First-principles data

According to DFT (r2SCAN), 4H-SiC + 1 C + 2 N (config. 274687) has an energy change from the start of -0.66 eV. At the PBEsol level, Si: the Si(001) surface with 3 N and 2 H added, structure 6e6f18 shows an energy change from the start of -2.81 eV. At the PBEsol level, Ge: germanium with 4 O and 1 Sn added, and 1 Ge removed, structure 14b71f shows an energy change from the start of -1.75 eV. According to DFT (r2SCAN), GaN: the GaN(10−10) surface with 1 Mg and 1 O added, structure 7d8cf4 has an energy change from the start of -0.11 eV. According to DFT (r2SCAN), BN: monolayer hexagonal BN with 1 B, 1 F and 1 O added, and 2 N removed, structure 7db469 has an energy change from the start of -0.64 eV. According to DFT (r2SCAN), HfO2: polar orthorhombic HfO2 with 1 C, 1 Ti and 1 H added, and 1 Hf removed, in charge state +1, structure 538b18 has an energy change from the start of -2.51 eV. At the PBEsol level, Ru: the Ru(0001) surface with 2 Cl and 1 Cu added, and 1 Ru removed, structure 4653f4 shows an energy change from the start of -0.27 eV. According to PBEsol, TiN: the TiN(001) surface with 1 Hf, 1 N and 2 H added, structure 2f8e86 has an energy change from the start of -4.40 eV. At the PBEsol level, MoS2: monolayer MoS2 with 3 Mo removed, structure 8a8a54 shows an energy change from the start of -0.40 eV. At the PBEsol level, AlN: AlN with 1 Ge added, and 1 Al and 2 N removed, in charge state −1, structure 6d68fb shows an energy change from the start of -0.77 eV. At the DFT (r2SCAN) level, ZrO2: monoclinic ZrO2 with 1 Cl, 1 Nb and 1 O added, and 1 Zr removed, structure dcb401 shows an energy change from the start of -0.05 eV. According to DFT (r2SCAN), Al2O3: the α-Al2O3(0001) surface with 2 Al and 2 F added, and 1 O removed, structure 6df320 has an energy change from the start of -0.41 eV.